First-principles data

Q: What does HSE06+D3(BJ) give for a Mo vacancy near the interface of amorphous SiO2 on monolayer MoS2 (3.1 Å into the monolayer MoS2 from interface 1, at a site bonded to 6 S) (remark: one site in one model; a broken-symmetry spin state; this method missed its lab check)?
A: The defect level (+1/0) above the valence band edge of monolayer MoS2 is 0.08 eV, the (+1/0) charge transition level relative to the monolayer MoS2 CBM, measured downward is 2.04 eV, the +1/0 trap level above the valence band edge of amorphous SiO2 is 2.78 eV and the thermodynamic transition level (+1/0), energy below the conduction band minimum of amorphous SiO2 is 4.69 eV.

Q: What does HSE06+D3(BJ) give for interstitial oxygen near the interface between amorphous HfO2 and monolayer MoS2 (0.4 Å into the monolayer MoS2 from interface 1, bonded to 3 Hf at charge +1, bonded to 3 Hf at charge -2) (remark: one site in one model; one charge is only metastable; the glass itself may hold the carrier; includes a wider rearrangement of the stack; the defect moves or rebonds away from this site; not converged with the cell's size; its depth differs with its charge; this method missed its lab check)?
A: The defect level (+1/0) above the valence band edge of monolayer MoS2 is -0.60 eV, the (+1/0) charge transition level relative to the monolayer MoS2 CBM, measured downward is 2.72 eV, the +1/0 trap level above the valence band edge of amorphous HfO2 is 0.23 eV and the thermodynamic transition level (+1/0), energy below the conduction band minimum of amorphous HfO2 is 5.32 eV.

Q: What does TASK give for a V_O–N pair near the amorphous Al2O3/1L MoS2 heterointerface (1.5 Å from interface 1 on the amorphous Al2O3 side) (remark: one site in one model; the glass itself may hold the carrier; includes a wider rearrangement of the stack; its depth differs with its charge; the same calculation in HSE06 missed its lab check)?
A: The defect level (+1/0) above the valence band edge of monolayer MoS2 is 0.21 eV.

Task: estimate the TASK result for an S vacancy with added H near the interface of h-BN on monolayer MoS2 (1.5 Å into the monolayer MoS2 from interface 1) (remark: one site in one model; one charge is only metastable; includes a wider rearrangement of the stack; the same calculation in HSE06 missed its lab check).
Answer: defect level (-1/-2) above the valence band edge of monolayer MoS2 2.44 eV